Calculated properties

Within PBEsol ΔSCF on r²SCAN+rVV10 geometries, a surface Si atom (bonded to 3 N, and to Cl of the adsorbate; 0.2 Å below the adsorbate-free surface's top heavy atom) beside reacted HCl (split into Cl (on Si) and H (on N)) on bare β-Si3N4(0001) (coverage 0.67 per nm²) (remark: its lab check passed, but had no case like this; the surface is metastable, as it has a lower form; other products may be lower) is found to have a binding energy Eb of the silicon 2p3/2 level with respect to the vacuum level of the surface without adsorbates (calibrated to one measured line) of 107.56 eV and an EB(Si 2p3/2) − EB(substrate Si 2p3/2) of 0.83 eV.
The reaction [C4H10O3P]H* + Hf(NEtMe)4 → [C4H10O3P]Hf(NEtMe)3* + HNEtMe (Hf(NEtMe)4 = tetrakis(ethylmethylamido)hafnium) at a full inhibitor layer of butylphosphonic acid (bound by BuPO3H2 → PC4H10O3* + ½ H2; 5.7 per nm²), less one molecule per cell, on clean ruthenium (0001) surface (lateral cell area 1.57 nm², under 10 Pa of gas) was studied in transition-state theory on r²SCAN+rVV10 (remark: not checked against measurements; a chelated product may be lower; a higher saddle may lie on the way; a product has no bond to the surface, and might desorb; from a constrained structure, not a true saddle; the reference layer relaxed to a lower form; with estimated vibrations), where its log10(k_−1/s⁻¹) for the reverse step at 250 °C equals -11.8.
the reaction SiHF3* → SiHF2* + F* on Ir(211) was studied in optB88-vdW//rev-vdW-DF2 (remark: the same calculation in rev-vdW-DF2 missed its lab check; it probably has a faster way to split; DFT didn't follow the whole path), where its forward activation barrier from the adsorbed reactant equals 0.83 eV and its transition-state level on the energy profile, with the gas-phase reactant as zero equals 0.49 eV.
gaseous Se(vinyl)2 (name: divinylselenium) was studied in ωB97M-V without VV10//ωB97X-D3(BJ) (remark: not checked against measurements), where its mean electronic polarisability at zero frequency equals 12.0 Å^3.
[Fe(NH3)5(H2O)]²⁺ + NH3 ⇌ [Fe(NH3)6]²⁺ + H2O in water was studied in LC-ωPBE-D3(BJ)/SMD//B3LYP-D4 with no outer waters (remark: the same calculation in ωB97M-V/SMD missed its lab check; the method's mean absolute error on like measurements is 8.8 log units), where its binding constant expressed as log10 K at 25 °C equals 2.0.
Within DFT (r2SCAN), an H atom (of a hydroxyl; nearest O at 1.021 and 1.58 Å; its O has Ga at 1.88 Å (which has 4 O), Zn at 2.28 Å (5 O), In at 2.31 Å (3 O)) at interstitial H (charge -1; as a hydroxyl; nearest metals Ga at 2.3 Å, Ga at 2.5 Å, Zn at 2.8 Å, In at 2.9 Å and In at 3.0 Å) in amorphous InGaZnO4 (remark: such values missed their lab check, which had only other elements; a learned potential made the glass; it may ionize in a larger cell; metals trap two of the electrons, and in HSE06 such forms are almost never as stable as charge +1; includes a lasting rearrangement of the glass) is found to have a nuclear quadrupole coupling constant C_Q of ²H of 0.149 MHz and an EFG asymmetry parameter η of 0.03.
Al(CH3CH(CH3)O)Cl adsorbed on Al-terminated γ-TiAl(110) was studied in rev-vdW-DF2, where its minimum bond length from adsorbed-species aluminum to surface titanium equals 2.62 angstrom, its shortest bond between an Al atom of the adsorbate and an Al atom of the surface equals 2.75 angstrom, its minimum bond length from adsorbed-species oxygen to surface aluminum equals 1.91 angstrom, its intramolecular C–C bond length of the adsorbed species equals 1.52 angstrom, its intramolecular Al–O bond length of the adsorbed species equals 1.85 angstrom and its intramolecular C–O bond length of the adsorbed species equals 1.47 angstrom.
Within r²SCAN with HSE06 band edges, interstitial Cr in monoclinic ZrO2 [P21/c] (remark: a lower state may be missing; less sure for a partly filled d or f shell; a charge may not be stable; the host's gap may be too narrow) is found to have a transition level ε(+1/0) measured from the VBM of 4.64 eV, a transition level ε(+1/0) measured down from the CBM of 0.56 eV, a transition level ε(0/−1) measured from the VBM of 4.83 eV and a transition level ε(0/−1) measured down from the CBM of 0.38 eV.